{"compound": "GaAl6", "space_group": "C2/m", "system": "neutral Al vacancy (next to 12 Al), 35-atom cell", "method": "PBEsol", "D(E) averaged from about 0.4 eV below to about 0.4 eV above E_F [states/eV per atom]": 0.406}
{"compound": "CaZn2Sb2", "space_group": "P-3m1", "system": "strontium-on-calcium substitution, 1 in 6", "method": "PBE", "D(E) averaged from about 0.4 eV below to about 0.4 eV above E_F [states/eV per atom]": 0.064}